1. a-HfO$_{2}$ (6.7 OH/nm²), reaction HfCl4 → HfCl3* + Cl* at a full inhibitor layer of iodoethane (bound by EtI → C2H5* + I*; 1.7 per nm²), less one molecule per cell,, 1.19 nm² cell: r²SCAN+rVV10 (remark: one patch of a glass that a learned potential made) reacting Hf-O distance at the transition state 2.09 Å, reacting Cl-Hf distance at the transition state (shorter of two) 2.54 Å, reacting Cl-Hf distance at the transition state (longer of two) 3.33 Å
2. a-SiO$_{2}$ (4.1 OH/nm²), reaction [C2H3O2]* + Hf(NMe2)4 → NMe2* + [C2H3O2]Hf(NMe2)3 (Hf(NMe2)4 = tetrakis(dimethylamido)hafnium) at a full inhibitor layer of acetic acid (bound by AcOH + OH* → C2H3O2* + H2O; 3.4 per nm²), less one molecule per cell,, 1.45 nm² cell: r²SCAN+rVV10 (remark: an unconfirmed saddle; one patch of a glass that a learned potential made; the slab has a lower form) reacting Hf-O distance at the transition state 3.33 Å, reacting N-Si distance at the transition state 1.78 Å, reacting Hf-N distance at the transition state 2.57 Å, reacting O-Si distance at the transition state 2.33 Å